crystal  space group  method  result
FeTaTe3  P21/m  r2SCAN+rVV10  mean Bader basin volume (Fe) 13.7 Å³; mean Bader basin volume (Ta) 15.4 Å³; mean Bader basin volume (Te) 34.9 Å³
tricopper silicide (Cu3Si)  Pmmn, orthorhombic  DFT-r2SCAN  electrons per atom (filled shells, Cu 3d) 9.7; band centre from the Fermi level (filled shells, Cu 3d) -3.71 eV; electrons per atom (filled shells, Si 3p) 3.5; band centre from the Fermi level (filled shells, Si 3p) -4.56 eV